Calculated properties

crystal, case, functional, remark, ΔE(Ru_Rh–V_Rh) vs. the lowest-energy Ru configuration there [eV]
interfacial diffusion of Ru along the Ti-terminated Rh(111)–TiN(111) coincidence boundary, "16:13 lattice match, 13.9° rotation, strains of -0.4% and -0.4% in TiN", r²SCAN, "this method missed its lab check; an idealized interface; metastable, as the host can rebuild around the defect", 1.40